r2SCAN gives tin at the Σ13 (510)[001] symmetric tilt boundary of body-centered cubic Mo (preferred segregation site, areal solute density 1/0.76 nm⁻²) a shortest Sn–Mo interatomic distance involving the solute of 2.98 Å, a Bader charge of solute Sn of -0.19 e and a Voronoi volume of the Sn solute of 20.1 Å³.
r2SCAN gives tin at the coincidence-lattice interface of molybdenum (110) with the (0001) face of β-phase Si3N4 (preferred site, area per solute 1.05 nm², surface cell ratio 15:2, relative rotation 19.5°, residual Si3N4 strain 3.6% / 1.5%) (remark: an idealized interface, with no sites tried inside the Si3N4) a shortest Sn–Mo interatomic distance involving the solute of 2.71 Å, a shortest Sn–N interatomic distance involving the solute of 2.98 Å, a shortest Sn–Si interatomic distance involving the solute of 3.29 Å, a Bader charge of solute Sn of -0.02 e and a Voronoi volume of the Sn solute of 18.5 Å³.